Computed values

Fm-3m Li2Se(110) on Cc Cu2GeS3(010) by r²SCAN+rVV10 => work of separation 0.483 J/m², shortest distance across 2.47 Å, interface dipole -1.14 eV
Cmcm ZrSi2(010) on P21/m V2O5(001) by r²SCAN+rVV10 => shortest distance across 1.72 Å, interface dipole -3.76 eV
tetragonal InGaAs2(112) [zincblende (110)]/cubic barium stannate (110) junction, coincidence cell 3 by r²SCAN+rVV10 with HSE06 band edges => valence offset (film less substrate) 3.14 eV, conduction offset (film less substrate) 1.12 eV
orthorhombic SrCaSn(001) covered by cubic zinc sulfide (100), coincidence cell 2 by r²SCAN+rVV10 => work of separation 1.36 J/m², shortest distance across 2.52 Å, interface dipole 1.59 eV